Q: What does r²SCAN give for the (110) surface of CsCl-type LuCd (slab thickness = 10.2 Å)?
A: The work function is 3.89 eV.

Task: estimate the GGA-PBEsol result for the (11-20) surface of Ti2Ge [P63/mmc] (13.4 Å film).
Answer: work function 4.30 eV

Task: estimate the HSE result for the (001) surface of Zr3NbBi [C2/m] (slab thickness = 11.0 Å).
Answer: work function 4.12 eV

Task: estimate the HSE result for the (001) surface of Ga2Al [P4/mmm] (12.2 Å film) (remark: doubtful: the k-mesh, or the interpolation on it, may be too coarse).
Answer: work function 4.48 eV